First-principles data

1. H-decorated O vacancy near the interface of amorphous HfO$_{2}$ on amorphous In$_{2}$O$_{3}$, a-HfO$_{2}$ side of interface 1, d = 2.0 Å: r²SCAN (remark: one site in one model; a lower structure may be missing; the passivant doesn't stay bonded at the defect; binding against interstitial H probably comes from the glass's unlike sites, not an attraction; not checked against measurements) H dissociation energy to interstitial H 5.4 Å into a-HfO$_{2}$, E$_{F}$ at mid-gap of a-In$_{2}$O$_{3}$ 0.70 eV